At the RPBE level, Pt₂Cu₇ in Fmmm (remark: −2.99 eV on another face) shows an adsorption energy of O less that of OOH by RPBE of -2.35 eV.
At the RPBE level, CuRh₂Te₄ in Fd-3m (remark: −2.29 eV on another face) shows an adsorption energy of O less that of OOH by RPBE of -1.84 eV.
At the RPBE level, CaPtCu₄ in Cmmm (slab: large) (remark: −3.98 eV and −3.21 eV on other faces) shows an adsorption energy of O less that of OOH by RPBE of -4.91 eV.
At the RPBE level, ThIr2Si2 in P4/nmm (remark: −4.36 eV on another face) shows an adsorption energy of O less that of OOH by RPBE of -3.49 eV.